According to DFT-r2SCAN, La8In2Al in C2/m has a nearest neighbours (La–Al) of 3.16 Å and a nearest neighbours (La–In) of 3.36 Å. According to r2SCAN+U, Li4GdUO6 in C2 has a nearest neighbours (Li–O) of 2.12 Å, a nearest neighbours (U–O) of 2.12 Å and a nearest neighbours (Gd–O) of 2.28 Å. According to DFT-r2SCAN, LiTl2AlCl6 in Fm-3m has a nearest neighbours (Al–Cl) of 2.33 Å, a nearest neighbours (Li–Cl) of 2.56 Å and a nearest neighbours (Tl–Cl) of 3.46 Å. According to DFT-r2SCAN, Ag2PdF6 in P4_2/mnm has a nearest neighbours (Pd–F) of 1.95 Å and a nearest neighbours (Ag–F) of 2.30 Å. According to r2SCAN+rVV10, NH4AlBr4 in I4_1/a has a nearest neighbours (N–H) of 1.03 Å and a nearest neighbours (Al–Br) of 2.31 Å. At the r2SCAN+rVV10 level, RbP7 in Pbcm shows a nearest neighbours (P–P) of 2.14 Å and a nearest neighbours (Rb–P) of 3.51 Å. At the DFT-r2SCAN level, SrAcAl3O7 in Cmm2 shows a nearest neighbours (Al–O) of 1.73 Å, a nearest neighbours (Ac–O) of 2.47 Å and a nearest neighbours (Sr–O) of 2.53 Å. According to r2SCAN+rVV10, BaSc2Bi2S in P4/mmm has a nearest neighbours (Sc–S) of 2.45 Å, a nearest neighbours (Sc–Bi) of 3.11 Å and a nearest neighbours (Ba–S) of 3.59 Å. According to DFT-r2SCAN, Ni8GaGe2 in Immm has a nearest neighbours (Ni–Ge) of 2.37 Å, a nearest neighbours (Ni–Ga) of 2.46 Å and a nearest neighbours (Ni–Ni) of 2.48 Å. At the DFT-r2SCAN level, Ag2Rh3O8 in C2/m shows a nearest neighbours (Rh–O) of 1.93 Å and a nearest neighbours (Ag–O) of 2.21 Å. According to DFT-r2SCAN, Sc4AuAl12 in Im-3m has a nearest neighbours (Au–Al) of 2.51 Å, a nearest neighbours (Al–Al) of 2.70 Å and a nearest neighbours (Sc–Al) of 2.98 Å. At the DFT-r2SCAN level, K2CrPN4 in I-4 shows a nearest neighbours (P–N) of 1.63 Å, a nearest neighbours (Cr–N) of 1.77 Å and a nearest neighbours (K–N) of 2.89 Å. According to DFT-r2SCAN, Y3Mg2TiS8 in R-3m has a nearest neighbours (Mg–S) of 2.43 Å, a nearest neighbours (Ti–S) of 2.56 Å and a nearest neighbours (Y–S) of 2.69 Å. According to r2SCAN+rVV10, Rb3Ba2PaS6 in C2/m has a nearest neighbours (Pa–S) of 2.68 Å, a nearest neighbours (Ba–S) of 3.14 Å and a nearest neighbours (Rb–S) of 3.28 Å. According to r2SCAN+U+rVV10, RbCu2MnCl8 in P-1 has a nearest neighbours (Cu–Cl) of 2.29 Å, a nearest neighbours (Mn–Cl) of 2.31 Å and a nearest neighbours (Rb–Cl) of 3.34 Å. According to DFT-r2SCAN, KLi4TlBi2 in P4/mmm has a nearest neighbours (Li–Bi) of 3.08 Å, a nearest neighbours (Li–Tl) of 3.08 Å and a nearest neighbours (K–Li) of 3.21 Å. At the DFT-r2SCAN level, CrPd9Bi2 in P4/mmm shows a nearest neighbours (Cr–Pd) of 2.76 Å, a nearest neighbours (Pd–Pd) of 2.76 Å and a nearest neighbours (Pd–Bi) of 2.85 Å. According to DFT-r2SCAN, SrRh2Sn2 in I4/mmm has a nearest neighbours (Rh–Sn) of 2.60 Å and a nearest neighbours (Sr–Sn) of 3.49 Å. At the DFT-r2SCAN level, Fe4Al3B2 in P4/mmm shows a nearest neighbours (Fe–B) of 1.99 Å, a nearest neighbours (Al–B) of 2.25 Å and a nearest neighbours (Fe–Al) of 2.39 Å. At the DFT-r2SCAN level, BaPb2AtF5 in P4/nmm shows a nearest neighbours (Pb–F) of 2.28 Å, a nearest neighbours (Ba–F) of 2.79 Å and a nearest neighbours (Pb–At) of 3.67 Å. According to DFT-r2SCAN, Co8RuSe8 in Fm-3m has a nearest neighbours (Co–Se) of 2.32 Å and a nearest neighbours (Ru–Se) of 2.48 Å. At the DFT-r2SCAN level, Sr5Mg4Ga in P4/mmm shows a nearest neighbours (Sr–Ga) of 3.41 Å and a nearest neighbours (Sr–Mg) of 3.61 Å. According to r2SCAN+U, Ca9Y3Co4O24 in P1 has a nearest neighbours (Co–O) of 1.77 Å, a nearest neighbours (Y–O) of 2.25 Å and a nearest neighbours (Ca–O) of 2.30 Å. At the DFT-r2SCAN level, dilithium hydroxide chloride in Pnma shows a nearest neighbours (O–H) of 0.97 Å, a nearest neighbours (Li–O) of 1.92 Å and a nearest neighbours (Li–Cl) of 2.40 Å. At the DFT-r2SCAN level, ytterbium fluoride selenite in P2_1/c shows a nearest neighbours (Se–O) of 1.68 Å and a nearest neighbours (Yb–F) of 2.17 Å. According to r2SCAN+U, Na2CoV2O4F6·2H2O in P2_1/c has a nearest neighbours (O–H) of 0.98 Å, a nearest neighbours (V–O) of 1.63 Å, a nearest neighbours (H–F) of 1.82 Å, a nearest neighbours (V–F) of 1.85 Å, a nearest neighbours (Co–O) of 2.03 Å and a nearest neighbours (Na–F) of 2.23 Å. At the DFT-r2SCAN level, Rh2HfGa in I4/mmm shows a nearest neighbours (Rh–Ga) of 2.72 Å and a nearest neighbours (Rh–Hf) of 2.72 Å. According to DFT-r2SCAN, RbZn2F6 in P-31m has a nearest neighbours (Zn–F) of 1.98 Å and a nearest neighbours (Rb–F) of 2.82 Å. At the DFT-r2SCAN level, Sc8AuGa2 in C2/m shows a nearest neighbours (Sc–Au) of 2.79 Å and a nearest neighbours (Sc–Ga) of 2.80 Å. According to DFT-r2SCAN, SrCa4Rh in Immm has a nearest neighbours (Ca–Rh) of 2.82 Å and a nearest neighbours (Sr–Ca) of 4.00 Å. According to DFT-r2SCAN, ordered Sc2Mg0.5Zn0.5Ir in R-3m has a nearest neighbours (Sc–Zn) of 2.80 Å, a nearest neighbours (Sc–Ir) of 2.82 Å and a nearest neighbours (Sc–Mg) of 2.88 Å. According to DFT-r2SCAN, Ba3Ag2In4 in C2/m has a nearest neighbours (Ag–In) of 2.78 Å, a nearest neighbours (Ba–Ag) of 3.40 Å and a nearest neighbours (Ba–In) of 3.51 Å.